Within r²SCAN0, orthorhombic AuRb$_4$Br$_3$ (Cmmm, orthorhombic) is found to have a computed band-gap energy of 4.89 eV.
Mg2ZnS3 (P-3m1) was studied in PBEsol on HSE06 bands+SOC, where its electron mobility averaged over all directions at 300 K equals 108.8 cm²/Vs, its electron mobility perpendicular to the c axis at 300 K equals 108.2 cm²/Vs and its μ$_e$ along c at 300 K equals 110.2 cm²/Vs.
rhombohedral TiAl$_2$BaO$_6$ (R$\bar{3}$, rhombohedral) was studied in GGA-PBEsol, where its B$_0$ equals 117 GPa.
Within GGA-PBEsol, Be3ZnSeTe3 (Pm) (-1% biaxial strain in the (100) plane) is found to have a volume per atom of 21.8 Å³/atom.
trigonal Eu$_2$O$_2$Se (P$\bar{3}$m1, trigonal) (-1% uniaxial strain along [11-20]) was studied in SevenNet-l3i5 (machine-learned potential), where its volume per atom equals 19.4 Å³/atom.
orthorhombic ZnHgSTe (I2$_1$2$_1$2$_1$, orthorhombic) (-0.75% uniaxial strain along [001]) was studied in r²SCAN, where its a-axis lattice constant equals 5.946 angstrom, its unit cell dimension b equals 6.004 angstrom, its lattice parameter c equals 12.04 angstrom, its crystallographic density D$_x$ equals 6.578 g cm⁻³, its average nearest-neighbor distance ⟨d$_{NN}$⟩ equals 2.494 angstrom and its minimum first-shell distance around S equals 2.347 angstrom.
Within PET-OMAD-S (machine-learned potential), Cs2PtCl2Br2 (Pmm2) (-3% biaxial strain in the (001) plane, other dimensions held) is found to have a wavenumber of the lowest-lying optical phonon at the Brillouin zone centre (negative if imaginary) of 52.59 cm⁻¹.
Within BLYP, Ti2InS (R3m) is found to have a volume per atom of 18.9 Å³/atom.
cubic Rb$_2$PtF$_6$ (rubidium hexafluoroplatinate(IV)) (Fm$\bar{3}$m, cubic) was studied in GLLB-SC, where its computed band-gap energy equals 4.74 eV.
Ga2Al2AsSb3 (P3m1) (-1% biaxial strain in the (11-20) plane) was studied in r²SCAN, where its density of states within about 0.2 eV of the Fermi energy equals 0.024 states/eV per atom, its E$_{strained}$ − E$_{unstrained}$ equals 2.141 meV per atom and its average in-plane stress (tensile positive) equals -1.250 GPa.
orthorhombic SnPb$_3$Te$_4$ (Cmmm, orthorhombic) was studied in GW (G₀W₀@r²SCAN), where its computed minimum direct band gap equals 0.585 eV.
Within SCAN, BaY2S3 (P-3m1) is found to have a density of states within about 0.2 eV of the Fermi energy of 0.374 states/eV per atom.